Calculated properties

* polar orthorhombic (Pca21) Hf0.5Zr0.5O2, (111) film at -2% biaxial strain, one quasi-random Hf16Zr16O64 cell: r²SCAN+rVV10 average Bader charge of Hf 2.73 e, average Bader charge of Zr 2.69 e, average Bader charge of O -1.35 e
* polar orthorhombic (Pca21) HfO2, -2% biaxial strain in the (011) plane of the film: r²SCAN+rVV10 average Bader charge of Hf 2.73 e, average Bader charge of O -1.36 e
* oxygen-deficient tetragonal Hf0.5Zr0.5O2 (P42/nmc), 3.12% of O sites vacant with no charge compensation, epitaxially strained to the (111) plane of the polar phase at -2% biaxial strain, in its own lowest-energy orientation, single Hf16Zr16O62 SQS: r²SCAN+rVV10 (remark: the tetragonal cell is distorted, and is tetragonal only on average; the atoms moved further after the cell was relaxed, which leaves some stress) average Bader charge of Hf 2.73 e, average Bader charge of Zr 2.55 e, average Bader charge of O -1.36 e